First-principles data

Formula & Space group & System & Method & Result \\
\hline
tetragonal ScGaAlN3 & No. 107 & +4.5% equibiaxial strain in (110) & GGA-PBEsol & energy relative to the unstrained structure 41.47 meV per atom; average in-plane stress (tensile positive) 13.34 GPa \\
rhombohedral CdIn4Sb4S & No. 160 & - & r²SCAN & min. optical phonon freq. at Γ (imag. as negative) 25.07 1/cm \\
tetragonal HfMo3 & No. 123 & - & GGA-PBEsol & elastic modulus C13 144.7 GPa; elastic modulus C33 384.8 GPa; elastic modulus C44 68.59 GPa; ħω_p (directional average) 7.705 eV; intraband plasma energy for polarisation parallel to the basal plane 7.720 eV; c-axis Drude plasma frequency 7.674 eV \\
tetragonal Ag2CdTiTe4 & No. 121 & - & PET-OMat-S (machine-learned potential) & compression modulus 39 GPa \\